DFT results

Within the single-layer tool (HSE06, on r²SCAN+D4's structure), SbAsSe3 (P21/c) is found to have a band gap of a free layer in HSE06 of 2.44 eV.
Hf2Se3S3 (Pm) was studied in the single-layer tool (HSE06, on r²SCAN+D4's structure), where its band gap of a free layer in HSE06 equals 1.37 eV.
Within the single-layer tool (HSE06, on r²SCAN+D4's structure), SiTe (silicon monotelluride) (Pnma) is found to have a band gap of a free layer in HSE06 of 0.64 eV.
Within the single-layer tool (HSE06, on r²SCAN+rVV10's structure), tetradymite-type Sb2Te2Se (R-3m) is found to have a band gap of a free layer in HSE06 of 1.02 eV.
rhombohedral bismuth triselenide was studied in the single-layer tool (HSE06, on r²SCAN+rVV10's structure), where its band gap of a free layer in HSE06 equals 1.44 eV.